Calculated properties

Calculations on V_O in low-density a-InGaZnO4 (5.53 g/cm³) (168-atom supercell, sample 8) with HSE06 + transition-state theory with r²SCAN prefactors (remark: a learned potential made the glass; not checked against measurements) yield an Ea from an Arrhenius fit of the defect diffusivity over 100–400 °C, charge state +2 of 1.20 eV and a log10 of the Arrhenius prefactor of the diffusivity in cm²/s for charge +2 between 100 and 400 °C of -2.6.